DFT results

Compound & Space group & Theory & Result \\
\hline
In$_{6}$RhSb$_{2}$ & P$\bar{6}$2m & r2SCAN+rVV10 & ε$_{2}$ at 0.5 eV excluding the intraband (Drude) term 102; ε$_{2}$ at 0.75 eV excluding the intraband (Drude) term 71; ε$_{2}$ at 1 eV excluding the intraband (Drude) term 63; ε$_{2}$ at 1.25 eV excluding the intraband (Drude) term 51; ε$_{2}$ at 1.5 eV excluding the intraband (Drude) term 43; ε$_{2}$ at 2 eV excluding the intraband (Drude) term 28 \\
AlPd$_{6}$Sr$_{2}$Si & C2/m & DFT (r2SCAN) & ε$_{2}$ at 3 eV excluding the intraband (Drude) term 10; ε$_{2}$ at 5 eV excluding the intraband (Drude) term 3.8 \\
FeRh4Zn2Ge & P4/mmm & DFT (r2SCAN) & ε$_{2}$ at 0.5 eV excluding the intraband (Drude) term 31; ε$_{2}$ at 0.75 eV excluding the intraband (Drude) term 25; ε$_{2}$ at 1 eV excluding the intraband (Drude) term 24; ε$_{2}$ at 1.25 eV excluding the intraband (Drude) term 24; ε$_{2}$ at 1.5 eV excluding the intraband (Drude) term 24; ε$_{2}$ at 2 eV excluding the intraband (Drude) term 24 \\
AgPdIrLa$_{2}$ & P4/nmm & DFT (r2SCAN) & ε$_{2}$ at 0.5 eV excluding the intraband (Drude) term 43; ε$_{2}$ at 0.75 eV excluding the intraband (Drude) term 38; ε$_{2}$ at 1 eV excluding the intraband (Drude) term 28; ε$_{2}$ at 1.25 eV excluding the intraband (Drude) term 20; ε$_{2}$ at 1.5 eV excluding the intraband (Drude) term 22; ε$_{2}$ at 2 eV excluding the intraband (Drude) term 20 \\
WVP$_{2}$ & P$\bar{3}$m1 & DFT (r2SCAN) & ε$_{2}$ at 0.5 eV excluding the intraband (Drude) term 22; ε$_{2}$ at 0.75 eV excluding the intraband (Drude) term 30; ε$_{2}$ at 1 eV excluding the intraband (Drude) term 40; ε$_{2}$ at 1.25 eV excluding the intraband (Drude) term 32; ε$_{2}$ at 1.5 eV excluding the intraband (Drude) term 31; ε$_{2}$ at 2 eV excluding the intraband (Drude) term 21 \\
Pt$_{2}$ZnSe$_{3}$ & P$\bar{3}$m1 & DFT (r2SCAN) & ε$_{2}$ at 0.5 eV excluding the intraband (Drude) term 46; ε$_{2}$ at 0.75 eV excluding the intraband (Drude) term 34; ε$_{2}$ at 1 eV excluding the intraband (Drude) term 27; ε$_{2}$ at 1.25 eV excluding the intraband (Drude) term 21; ε$_{2}$ at 1.5 eV excluding the intraband (Drude) term 14; ε$_{2}$ at 2 eV excluding the intraband (Drude) term 19 \\
Cu$_{2}$Mg$_{2}$Ge & C2/c & DFT (r2SCAN) & ε$_{2}$ at 0.5 eV excluding the intraband (Drude) term 62; ε$_{2}$ at 0.75 eV excluding the intraband (Drude) term 52; ε$_{2}$ at 1 eV excluding the intraband (Drude) term 35; ε$_{2}$ at 1.25 eV excluding the intraband (Drude) term 30; ε$_{2}$ at 1.5 eV excluding the intraband (Drude) term 24; ε$_{2}$ at 2 eV excluding the intraband (Drude) term 20 \\
Ni$_{3}$Sc$_{2}$B$_{6}$ & Cmmm & DFT (r2SCAN) & ε$_{2}$ at 3 eV excluding the intraband (Drude) term 11; ε$_{2}$ at 5 eV excluding the intraband (Drude) term 8.2 \\